| Crystal | Space group | Case | Method | Remark | Relative energy E_rel vs. the C2/m (form 1) polymorph [meV/atom] |
|---|---|---|---|---|---|
| α-bismuth monoiodide | C2/m | initial space group C2/m, form 2 | PBE+D3(BJ) | - | 0.040 |
| monoclinic Hf4CN3 | C2/m | initial space group C2/m, form 2 | DFT (PBE) | doubtful: it includes the strain energy of another functional's geometry | -5.55 |